Compound; Space group; Case; Functional; Remark; Result
WBa2O3F4; Cc; Br_F (site 3 of 4), 1 out of 16; hybrid DFT (HSE06); -; "calculated widest gap in the density of states around EF 4.129 eV; calculated energy gap between occupied and unoccupied states 4.129 eV"
TiTaWAl; -; (110) film, about 12 Å thick, with Cu for the outermost Al; DFT-PBEsol; -; "average nearest-neighbor distance 2.657 angstrom; thickness d from the bottommost to the topmost atom 9.086 angstrom; substituent–host nearest-neighbor distance in the film 2.596 angstrom"
Cu4CaP2; R-3m; Si_P, 1 out of 8; MS-PBEl; doubtful: it includes the strain energy of another functional's geometry; ΔE_sub 0.7 eV
Sn3HfS6Se2; Pm; -; r2SCAN+D3(BJ); -; "a 6.427 angstrom; lattice constant b 3.687 angstrom; unit-cell edge length c 12.13 angstrom"
(010) AlGa2NAs2 surface; Cm; t_film = 3.7 Å; vdW-DF; -; electron affinity χ 3.3 eV
CuCdGaS3; Cm; -; DFT (r2SCAN); -; electron effective mass 0.14 m_0
SrLa2AlO; P2/m; Cl substituting for O, 1 in 6; optB88-vdW; -; D(E) averaged from about 0.4 eV below to about 0.4 eV above EF 0.616 states/eV per atom
Rb2LiCrI6; P-3m1; (10-10) surface, 13.6 Å film; r2SCAN+rVV10; doubtful: it includes the strain energy of another functional's geometry; surface energy γ 0.1 J/m2